First-principles data

DFT (r2SCAN) gives AlB4N5 (I-4m2) (-2.25% biaxial strain in the (001) plane, other dimensions held) a calculated band gap of 3.72 eV.